Calculated properties

The initial uptake of MoCl5 after the inhibitor p-toluidine (100 Pa; a full layer wherever it stays) on bare Mo(110) surface relative to amorphous SiO₂ with 4.1 OH nm⁻² (under 10 Pa of precursor) was studied in transition-state theory on rev-vdW-DF2//r2SCAN+rVV10 (no better than guessing on published processes) (remark: this method missed its lab check on sticking probabilities; first steps on ideal surfaces, not a film's selectivity; one patch of a glass that a learned potential made; the limits are for a further step that takes 1 s or no time; the slab has a lower form; this approach missed its lab check on selectivity; uptake on Mo(110) may be too high; uptake on SiO2 may be too low), where its lower limit of log10 of the uptake rate on Mo(110) over that on SiO2 (550 °C) equals 1.3 and its upper limit of log10 of the uptake rate on Mo(110) over that on SiO2 (550 °C) equals 2.8.